Calculated properties

At the level of a mean-field microkinetic model on r2SCAN+rVV10//rev-vdW-DF2 (worse than guessing on published processes), thermal ALD of CuAl2 on Al-terminated θ-CuAl2(001) from Cu(hfac)(cod), then AlH(CH3)2 (doses: 10 Pa for 2 s then 100 Pa for 10 s, with 5 s purges, cod: 1,5-cyclooctadiene, hfac: hexafluoroacetylacetonate) (remark: this model missed its lab check; the precursor already loosens a ligand as it lands; the model has no sink for the precursor's carbon, so any that stays limits growth; some by-products' volatility is assumed; saturation is unsure, as dense layers rebuild the surface; the cycles deposit an excess of the co-reactant's metal, off the film's composition, with solid Al2O3 favoured; the co-reactant alone keeps depositing its own metal; not yet steady) shows a net number of Al atoms deposited per unit area per cycle at 400 °C of 2.9e+06 atoms/nm² and a net number of Cu atoms deposited per unit area per cycle at 400 °C of 0.24 atoms/nm².
According to a mean-field microkinetic model on rev-vdW-DF2 (worse than guessing on published processes), thermal ALD of Ni2Al3 on Al-terminated Ni2Al3(10-11) from Ni(Me-amd)2, then Al(CH3CH(CH2)CH3)3 (doses: 10 Pa for 2 s then 100 Pa for 10 s, with 5 s purges, Me-amd: N,N'-dimethylacetamidinate) (remark: this model missed its lab check; growth from the precursor alone may be false; the precursor already loosens a ligand as it lands; the model has no sink for the precursor's carbon, so any that stays limits growth; saturation is unsure, as dense layers rebuild the surface; by-products leave only because the model's crowding weakens their binding; growth, with solid C favoured; the co-reactant alone keeps depositing its own metal; not yet steady) has a net number of Al atoms deposited per unit area per cycle at 400 °C of 2.0 atoms/nm² and a net number of Ni atoms deposited per unit area per cycle at 400 °C of 1.7 atoms/nm².